Simulation summary

Crystal & Space group & Case & Method & Remark & Result \\
\hline
amorphous SiO$_2$ with 4.1 OH/nm² & - & band of the bend of OH bonded to Si (mixed with the motion of the slab's own bonds; the 3rd highest in wavenumber of 3 such; one mode per cell) at the reacting site after the step O-H* + O-MoCl4* → (O)2MoCl3* + HCl (earlier: MoCl5 binds at O-H and loses Cl as HCl), 1.5 nm² cell & r2SCAN+rVV10 & not checked against measurements; one small patch, and a learned potential made the glass; the product may have lower forms & IR band intensity per simulation cell (electric field along the surface normal) 1.1 km/mol \\
MoOI$_4$* dissociation to MoOI$_3$* and I* on Mo/Si-terminated t-MoSi$_2$(110) & - & - & harmonic transition-state theory on r2SCAN+rVV10//rev-vdW-DF2 & the same calculation in rev-vdW-DF2 missed its lab check on barriers & log10 k$_f$(200 °C) in s⁻¹ 10.4; log10 k$_f$(300 °C) in s⁻¹ 10.8; log10 k$_f$(400 °C) in s⁻¹ 11.1; log10 of the reverse reaction rate per site in s⁻¹ at unit coverages and 300 °C 5.8; log10 of the reactive sticking probability at 300 °C 0.0 \\
a Si dangling bond (backed by two Si and one Ge) with added Cl near the interface of HfO2/SiO2 on Si0.5Ge0.5(001) strained to Si & - & 0.6 Å into the Si0.5Ge0.5 from interface 1, the upper (001) face of Si0.5Ge0.5 against SiO2 & HISS & one site in one model; shallow levels aren't counted; a lower structure may be missing & stable charge state q for E$_F$ anywhere in the Si$_{0.5}$Ge$_{0.5}$ band gap 0.00 e \\
amorphous GeS2 & - & one Cl2 molecule, at one cell's lowest site, centred 3.68 Å from the nearest atom of the undisturbed glass, closest contact Cl to S 2.65 Å & r2SCAN on r2SCAN+rVV10 geometries & not checked against measurements; a learned potential made the glass; for the intact gas, which may also react with the glass & solution energy (relative to the free gas, negative if bound) -0.39 eV \\
MIM structure with a monoclinic ZrO$_2$(010) dielectric, TiN(001) electrodes and 5.5 × 10¹⁴ cm⁻² of excess O & - & N atom (bonded to 4 Ti at 1.94 to 2.29 Å and 1 La at 2.40 Å; bonded to the added La; 0.3 Å into the electrode from the electrode's outer plane) at La on Ti's site (0.6 Å outside the electrode's outer plane) in a stack & PBEsol ΔSCF on r2SCAN geometries & atoms' shifts narrowly missed their lab check; one small model of the interface & N 1s BE (vs. E$_F$, calibrated to one measured line) 396.27 eV; N 1s CLS vs. the average BE in the defect-free electrode interior -1.13 eV; N 1s ΔBE (initial-state part, ref. mean BE inside the electrode without the defect) -1.18 eV; final-state shift ΔE$_{final}$(N 1s) from the defect-free electrode-interior average 0.05 eV \\
cubic gallium(III) antimonide & #216 & knocked-on antimony atom, bonded to 4 Ga, 144-atom cell at 0 K, kicked along [-0.08 -1 -0.75], 33° from pointing at a bonded neighbour, on a line that passes 0.7 Å from the Sb atom 4.3 Å ahead, one trajectory after a recoil of 17.2 eV & r2SCAN molecular dynamics & - & E$_{kin}$ of the PKA at 862.58 fs 0.08 eV \\
zinc blende boron monophosphide & - & C at an interstitial site (C$_{i}$), neutral, 1e20 defects/cm³ & r2SCAN + T-matrix and Boltzmann transport & this method missed its lab check & average phonon-defect relaxation rate 1/τ at 1.5 THz, force-constant change only 0.43 ns⁻¹; average phonon-defect relaxation rate 1/τ at 2 THz, force-constant change only 1.5 ns⁻¹; average phonon-defect relaxation rate 1/τ at 3 THz, force-constant change only 12 ns⁻¹; average phonon-defect relaxation rate 1/τ at 4 THz, force-constant change only 78 ns⁻¹; average phonon-defect relaxation rate 1/τ at 6 THz, force-constant change only 180 ns⁻¹; average phonon-defect relaxation rate 1/τ at 8 THz, force-constant change only 110 ns⁻¹ \\
Mo_3/α-MoO$_3$(010) (clean surface) & - & lowest form found, unreacted with the surface & DFT (PBEsol) & the same calculation in r2SCAN+rVV10 missed its lab check; an atom lies within the surface; includes a change of depth between the clusters & single-atom removal energy, referenced to an isolated adatom on the surface 0.20 eV \\
Si–Co–Si-terminated CoSi$_2$(111) dosed from the pristine state to 0.9 adsorbed Cl per nm² & - & 1.10 nm² cell & r2SCAN+rVV10 & - & back bonds broken per computational cell 0 \\
(001)-oriented ferroelectric PbZr$_{0.5}$Ti$_{0.5}$O$_3$ film (P4mm) sandwiched between short-circuited iridium-terminated IrAl(001) electrodes & - & 17 cation planes thick, ending in PbO, ordered alloy, CsCl-type IrAl strained to fit the film, abrupt single-domain model & PBEsol on r2SCAN+rVV10 geometries & not checked against measurements; the electrode is strained by up to 5.7% & out-of-plane electric field in the film (negative when opposite to the polarization) 0.1 MV/cm \\
monoclinic HfO2 & P21/c & Nb on Hf's site next to Sc on Hf's site, charge -1, spin 1/2, about C1 symmetry, nucleus: Hf with 7 O at 2.05 to 2.26 Å, 3.29 Å from the atom with the most spin & DD-PBE0 on HSE06 geometries & hardly checked against measurements for such a metal; the isotropic part lacks core polarization & isotropic component of the ¹⁷⁷Hf hyperfine tensor 8.10 MHz; ¹⁷⁷Hf anisotropic hyperfine parameter b (A∥ = a + 2b) 0.30 MHz \\
4H-carborundum & - & O-Ti pair (O$_{i}$–Ti$_{Si}$), 4H polytype, charge +1, spin 1/2, on the quasi-cubic site of Si, about Cs symmetry, nucleus: O with 1 C at 1.37 Å, 1 Si at 1.69 Å and 1 Ti at 1.93 Å, part of the defect, 1.37 Å from the atom with the most spin & r2SCAN on HSE06 geometries & - & ¹⁷O C$_Q$ 8.78 MHz; spin-up minus spin-down electron count in the atom's Voronoi cell 0.066 electrons \\
one molybdenum atom incorporated substitutionally on the titanium sublattice 1.3 Å beneath the C49-TiSi$_2$(021) surface terminated by silicon & - & axes a < c < b & BEEF-vdW on rescaled rev-vdW-DF2 geometries & the same calculation in rev-vdW-DF2 missed its lab check on pure metals; the real surface would probably be partly covered by its own adatoms & substitutional energy of Mo at the Ti site (μ_Mo and μ_Ti from the pure solids) 0.75 eV; segregation energy ΔE$_{seg}$ referenced to a like site 4.5 Å beneath the surface (negative values favour this site) -0.19 eV \\
a C dangling bond (backed by three Si) near the interface of SiO2 on the polar faces of 4H-SiC (model 3) & - & 0.7 Å into the 4H-SiC from interface 2, the C face, (000-1), of 4H-SiC against SiO2, total charge 0, reaction: C• + H2 → C-H + H & hybrid DFT (HSE06) & one path at one site in one model; this method missed its lab check & E$_a$ (forward) 0.28 eV; barrier height for the reverse reaction 0.23 eV; ΔE$_{rxn}$ 0.05 eV \\
reaction Zr(N(CH3)2)3(Cp)* + H* → Zr(N(CH3)2)2(Cp)* + HN(CH3)2* on Si-terminated ZrSi2(021) (axes c < a < b) & - & - & harmonic transition-state theory on rev-vdW-DF2 & this method missed its lab check on barriers; the saddle is only one stage's, and another may be higher; DFT didn't follow the whole path & log10 of the forward reaction rate per site in s⁻¹ at unit coverages and 200 °C -2.5; log10 of the forward reaction rate per site in s⁻¹ at unit coverages and 300 °C 0.0; log10 of the forward reaction rate per site in s⁻¹ at unit coverages and 400 °C 1.7; log10 of the reverse reaction rate per site in s⁻¹ at unit coverages and 300 °C -7.0 \\
amorphous 1:3:6 indium-gallium-zinc oxide & - & Zn atom (bonded to 3 O; to 4 O without the defect; 1.92 Å from the defect) at an O vacancy (charge 0; the missing O was bonded to 1 Ga and 3 Zn; nearest metals Zn at 1.7 Å, Zn at 1.7 Å, Zn at 1.9 Å, Ga at 2.1 Å and Ga at 3.3 Å) & HSE06 on r2SCAN geometries & such values missed their lab check; a learned potential made the glass & ⁶⁷Zn quadrupole coupling C_Q (eQV_zz/h) 17.3 MHz \\
hexagonal dipalladium silicide & #189 & vacancy-assisted Cd migration, on Pd's site, paired with a vacancy of Pd, rich limits set by the pure elements or spontaneous vacancies, ignoring other compounds & PBEsol on r2SCAN geometries & the same calculation in r2SCAN missed its lab check; diffusion in real samples may be far faster & E$_a$ for diffusion, equilibrium c$_v$, Pd-rich 3.02 eV; E$_a$ for diffusion, equilibrium c$_v$, Si-rich 1.87 eV \\
Sr/Mo-codoped ZrO$_2$ in the antipolar Pbca phase, 6.25 cation% Sr and 6.25 cation% Mo & - & stress-free, one quasi-random Zr28Sr2Mo2O64 cell & HSE06 on r2SCAN+rVV10 geometries & not checked against measurements & relative energy with respect to the ferroelectric Pca2_1 phase 1.2 meV per formula unit \\
hydrogenated amorphous silicon carbonitride (SiCN:H) with 21% H (modelled as Si46N32C26H28) & - & reaction Si-H + HBr → Si-Br + H2 of one molecule with one Si-H bond, at one 1.49 Å bond picked for a low transition state, with the attacked Si bonded to 1 H and 3 C, and the leaving H to 1 Si & PBE0-D3(BJ) on r2SCAN+rVV10 geometries & not checked against measurements; the glass is a bond-switching model; this glass's gap and easiest reactions may be those of defects & relative energy ΔE of the reactant complex (free gas + empty glass = 0) -0.30 eV \\
amorphous In-Ga oxide (In:Ga = 2:1) & - & O atom (bonded to 2 In and 1 Ga; 3.77 Å from the defect) at an O vacancy (charge 0; the missing O was bonded to 2 In and 2 Ga; nearest metals Ga at 1.6 Å, Ga at 1.7 Å, In at 2.6 Å, In at 2.8 Å and Ga at 3.4 Å) & DFT (r2SCAN) & not checked against measurements; a learned potential made the glass; includes a lasting rearrangement of the glass; with the core hole its sign may differ & initial-state O 1s core-level shift (CLS) from the mean O binding energy in the defect-free film 0.42 eV; initial-state ΔBE(O 1s) vs. the same atom without the defect 0.05 eV \\
molybdenite (moly disulfide) & #194 & vacancy-C pair (VS–CS), 2H polytype, at the measured lattice, charge -1, Cs but nearly C3v symmetry, local vibrational mode: the 2nd highest of 3 & hybrid DFT (HSE06) & - & harmonic frequency ω 718 cm-1 \\
pristine (0001) surface of hexagonal La$_2$O$_3$ & - & ordered monolayer of the carboxylic acid C19H38O2 (R-COOH → RCOO* + H*, R = octadecyl, H* on a surface anion) & optB88-vdW on rev-vdW-DF2 geometries & this kind of calculation missed its lab check; at one density or more, includes a rearrangement of the surface & packing density with the lowest energy per molecule among 2.99, 3.74 and 4.99 3.74 molecules/nm² \\
amorphous 1:4:1 indium-gallium-zinc oxide & - & Ga atom (neighbours O at 1.85, 1.86, 1.92 and 2.00 Å; nearest metal In at 3.15 Å; 2.06 Å from the defect) at an O vacancy (charge +1; the missing O was bonded to 3 Ga; nearest metals Ga at 1.8 Å, Ga at 2.1 Å, Ga at 3.0 Å, Zn at 3.1 Å and Ga at 3.5 Å) & HSE06 on r2SCAN geometries & not checked against measurements; a learned potential made the glass; this method's Ga and In couplings were 30 to 70% too small in two measured radicals; the isotropic part lacks core polarization; this form is never the stable one in HSE06 & isotropic component of the ⁶⁹Ga hyperfine coupling tensor 215 MHz; ⁶⁹Ga principal hyperfine coupling (smallest in magnitude) 203 MHz; intermediate-magnitude principal value of the ⁶⁹Ga hyperfine tensor 206 MHz; largest-magnitude ⁶⁹Ga A-tensor principal component 236 MHz \\
rutile germanium(IV) oxide & - & Ge-site Fe (FeGe), in its lowest form at each charge & hybrid DFT (HSE06) & the supercell may bias an open shell's anisotropy; not checked against measurements & lowest principal value of the defect elastic dipole, q = +1, Fermi energy at the valence-band maximum (expansion positive) -3.7 eV; intermediate principal value of the force dipole tensor (elastic dipole, positive for dilation of the crystal) in the +1 charge state, E$_F$ at the valence band top -1.9 eV; elastic dipole tensor, max. principal value (q = +1, E$_F$ at VBM, > 0 for expansion) 2.7 eV \\
amorphous In-Ga oxide (In:Ga = 1:1) & - & nearest metal to an H on metal at an O vacancy holding two H (charge +2) & DFT (r2SCAN) & such values missed their lab check; a learned potential made the glass; some sites aren't minima in HSE06 & average absolute value of e²qQ/h (C_Q) for ⁷¹Ga at 7 such sites occupied by gallium 18.8 MHz; magnitude of the weakest ⁷¹Ga NMR quadrupolar coupling C_Q among 7 such Ga sites 9.6 MHz; absolute ⁷¹Ga C_Q (highest of 7 sites where that metal is Ga) 25.9 MHz; std. dev. (1σ) of abs(C_Q) for ⁷¹Ga over 7 sites where the atom is Ga 6.2 MHz \\
a-In-Zn-O (cation ratio In:Zn = 1:2) & - & 10 non-hydroxyl O atoms (those within 4 Å of the defect) at interstitial H (charge +1; as a hydroxyl; nearest metals Zn at 2.3 Å, In at 2.7 Å, Zn at 2.8 Å, In at 2.9 Å and Zn at 3.0 Å) & DFT (r2SCAN) & not checked against measurements; a learned potential made the glass; includes a lasting rearrangement of the glass; without the cell's charged background, about 0.2 eV higher per unit of positive charge & mean O 1s ΔBE (initial state, same atoms, defective minus defect-free) -0.20 eV \\
an interstitial O2 molecule in amorphous Ga-Zn oxide (Ga:Zn = 2:1) & - & mean over sites beside voids, Fermi level at the conduction band minimum, against O2 gas & hybrid DFT (HSE06) & a learned potential made the glass; not checked against measurements, and a related check on crystals missed; without dispersion & defect formation energy, q = 0 0.72 eV; defect formation energy, q = -1 -0.28 eV; defect formation energy, q = -2 -1.13 eV \\
aluminium nitride & - & S-Hf pair (SN–HfAl), charge +1, spin 1/2, about Cs symmetry, nucleus: Al with 3 N at 1.85 to 1.86 Å and 1 S at 2.21 Å, 3.83 Å from the atom with the most spin & hybrid DFT (HSE06) & the isotropic part lacks core polarization & principal ²⁷Al hyperfine coupling of smallest magnitude 38.5 MHz; intermediate-magnitude principal value of the ²⁷Al hyperfine tensor 38.7 MHz; aluminum-27 A-tensor principal value with the largest magnitude 49.8 MHz \\
gas-phase oxidative-addition pathway from RuCl4 + HI to RuHCl4I & - & - & r2SCAN-D4//ωB97X-D3(BJ) (ωB97X-V for some structures) & the same calculation in ωB97M-V missed its lab check on transition metals' reaction enthalpies; a ground state's spin is unsure; spin-contaminated; a species has a lower, rearranged form & Δ$_r$H(298 K) 43.5 kJ/mol \\
bare Si(100), with buckled dimers (p(2×2)) & - & band of the skeletal bend at N bonded to two C and Si (mixed with the motion of the slab's own bonds; one mode per cell) at the reacting site after the step HfCp(NMe2)3 → Hf(C5H5)(NMe2)2* + NMe2*, 1.2 nm² cell & rev-vdW-DF2 & not checked against measurements; the product may have lower forms & IR band intensity per simulation cell (electric field along the surface normal) 0.5 km/mol \\
a 4-atom Pd cluster on TiN(111), with a full layer of O in the places of the next N & - & lowest form found, unreacted with the surface & DFT (PBEsol) & the same calculation in r2SCAN+rVV10 missed its lab check; an idealized termination & E$_b$ = [n E$_{adatom}$/slab − E$_{cluster}$/slab − (n − 1) E$_{slab}$]/n 0.70 eV; single-atom removal energy, referenced to an isolated adatom on the surface 1.80 eV; excess energy per atom relative to the bulk metal 1.97 eV; E$_b$/n relative to isolated gas-phase atoms (positive = bound) 2.48 eV; dissociation energy into adsorbed 2-atom and 2-atom clusters 2.25 eV \\
adsorbed OOH on Mo(110) with preadsorbed N(CH$_3$)$_2$ at 4.5 per nm² & - & 1.12 nm² cell & RPBE//rev-vdW-DF2 & the same calculation in rev-vdW-DF2 missed its lab check on clean surfaces & E$_f$ (vs. H$_2$O(g), H$_2$(g)) 4.54 eV \\